r²SCAN predicts that the (10-10) surface of CoAl3 (P-3m1) (14.6 Å film) has a net magnetic moment μ of 0.23 μ_B/atom.
WC predicts that Va_Hf[0] (site 3 of 3) in Hf₃Zr₄TiN₈ (Cm, #8) (48-atom simulation cell) has a near-Fermi-level density of states (DOS, window half-width ≈ 0.4 eV) of 0.299 states/eV per atom.
HSE12s gives the (010) surface of FeBi2SnO6 (P21/c) (6.0 Å film) a VBM depth below vacuum of 5.92 eV.
HSE06 gives a neutral Y vacancy (site 2 of 3) in Y4As3Te (Pmmm) (32-atom cell) a near-Fermi-level density of states (DOS, window half-width ≈ 0.4 eV) of 0.117 states/eV per atom.
HSE06 gives the (010) surface of Ga2PAs (P21/m) (17.6 Å film) an EA of 4.05 eV.
GGA-PBEsol gives Al_Co in Cs₂CoF₆ (Fm-3m, #225) (1/4 substitution) a near-Fermi-level density of states (DOS, window half-width ≈ 0.4 eV) of 0.592 states/eV per atom, a spin polarization ratio near the Fermi energy of -59.44 %, a total spin moment m_s of the cell of 3.995 μ_B and a largest on-site spin moment of 0.989 μ_B.
r2SCAN+SOC gives the (010) surface of Y3C (Immm) (9.9 Å film) a near-Fermi-level density of states (DOS, window half-width ≈ 0.2 eV) of 0.861 states/eV per atom.
EV93 gives Sb_Si in wurtz-stannite Ag₂CdSiS₄ (1/4 substitution) a total spin moment m_s of the cell of 0.995 μ_B and a largest on-site spin moment of 0.174 μ_B.
GGA-PBEsol gives Ni_Sn[0] in Ni₇Sn (Fm-3m, #225) (32-atom simulation cell, Sn-rich chemical potentials) an E_f of 0.66 eV.
OFR2 gives the (110) AgCl surface (P4₂/mnm, #136) (12.5 Å thin film) (remark: doubtful: the cells may differ in a second way, such as a distortion that only some of them made, so their differences needn't come from the stated change) an EA of 4.63 eV. Measurements on AgCl (Fm-3m) find an electron affinity of 3 eV.
G0W0+BSE predicts that the (010) CdZnS₂ surface (Pmc2₁, #26) (6.9 Å thin film) has a binding energy of the lowest Q = 0 exciton of 0.751 eV and a lowest bright exciton energy of 2.870 eV.
r2SCAN+SOC gives Pb_Y in AlB2-type YB₂ (1/8 substitution) a ΔE_sub of 4.29 eV.
MACE-MPA-0+D3(BJ) (machine-learned potential) gives ScAgSe₂ (P2₁2₁2₁, #19) a volume of 21.3 A^3/atom.
HSE06 predicts that the (100) Zr₆AuAg surface (I4/mmm, #139) (6.7 Å thin film) has a near-Fermi-level density of states (DOS, window half-width ≈ 0.2 eV) of 1.005 states/eV per atom.
HSE06 gives Ca_Na in CsNa₂TaS₄ (I-42m, #121) (1/8 substitution) a computed widest band gap in the vicinity of the Fermi level of 3.563 eV and a computed gap between the highest occupied and lowest unoccupied levels of 0.000 eV.
SevenNet-l3i5 (machine-learned potential) gives ScPdNiGa (F-43m, #216) a volume of 15.1 A^3/atom.
r2SCAN+SOC gives Sr₃Nb₄O₁₂ (Im-3, #204) a near-Fermi-level density of states (DOS, window half-width ≈ 0.4 eV) of 0.176 states/eV per atom.
r²SCAN predicts that a neutral Re-on-Se antisite (next to 3 Mo) in Mo3ReS4Se4 (Imm2) (24-atom cell) has a near-Fermi-level density of states (DOS, window half-width ≈ 0.4 eV) of 0.465 states/eV per atom.
r²SCAN gives the (001) surface of Ir2Co5 (C2/m) (16.8 Å film) an average nearest-neighbor distance of 2.507 Å, a slab thickness between the outermost nuclei of 15.94 Å and a smallest interatomic separation of 2.383 Å.
HSE06 predicts that the (100) La₂Rh₂Pd surface (Immm, #71) (9.1 Å thin film) has a near-Fermi-level density of states (DOS, window half-width ≈ 0.2 eV) of 0.457 states/eV per atom.
SCAN+rVV10 gives Nb₄Te₃SeS₄ (Pm, #6) (remark: doubtful: it includes the strain energy of another functional's geometry) a mixing enthalpy with respect to R3m NbSeS and R3m NbTeS of -6.603 meV per atom.
HSE06 gives As substituting for Bi (site 2 of 2) in SrBi2HfO6 (R3) (1 in 6) (remark: doubtful: the result may have an error that comes from the set-up or the analysis) a ⟨d⟩ from the doped site to its 6 NNs of 2.496 Å.
HSE03 predicts that the (110) RbInPo surface (Cmcm, #63) (8.9 Å thin film) (remark: doubtful: this k-mesh is coarse for a metal) has an EA of 3.65 eV.
GGA-PBEsol predicts that the (010) ScZr₂Bi surface (Cmcm, #63) (10.4 Å thin film) has a specific surface energy of 0.79 J/m2.